[TASK on r2SCAN geometries] SnO2 (P42/mnm) with F on 2.08% of the O sites (1.1×10²¹ cm⁻³), periodic array of neutral dopants, at the undoped r2SCAN lattice, no spin-orbit coupling (remark: the same calculation in HSE06 missed its lab check): Fermi energy measured from the top of the valence band = 3.777 eV, shift of the absorption edge to higher energy = 1.319 eV, optical effective mass of electrons m*_opt = 0.419 m_0, Drude plasma frequency = 1.94 eV